Computed values

CdCoF4 in Cmmm by mBJ => conduction-band effective mass 0.62 m0
NbO4Y in P21/c, +2.4% uniaxial strain along [001], other dimensions held by revPBE (remark: doubtful: the differences between the cells may be largely numerical noise or rounding) => conduction-band effective mass 0.70 m0